{"formula": "CoAl", "sg": "Pm-3m", "case": "randomly placed interstitial O atoms, 2.8 per 100 lattice sites, begun with parallel moments", "xc": "DFT-PBEsol", "remark": "the interstitials may not be on their most stable site", "typical O–O NN distance [angstrom]": 4.19, "typical d_NN(O→Al) [angstrom]": 1.87, "typical d_NN(O→Co) [angstrom]": 1.83, "typical Al–Al NN distance [angstrom]": 2.80, "typical d_NN(Al→Co) [angstrom]": 2.43, "typical Co–Co NN distance [angstrom]": 2.81}
{"formula": "Ni30Al45O25 (amorphous)", "case": "melt-and-quench method", "xc": "DFT-PBEsol", "remark": "its elements have begun to separate, so it may depend on the cell's size; a learned potential made the glass", "typical spacing between each oxygen atom and the closest other oxygen atom [angstrom]": 2.59, "O-to-closest-Ni separation (typ.) [angstrom]": 3.26, "O-to-closest-Al separation (typ.) [angstrom]": 1.78, "typical spacing between each nickel atom and the closest other nickel atom [angstrom]": 2.42, "Ni-to-closest-Al separation (typ.) [angstrom]": 2.35, "typical spacing between each aluminum atom and the closest other aluminum atom [angstrom]": 2.71}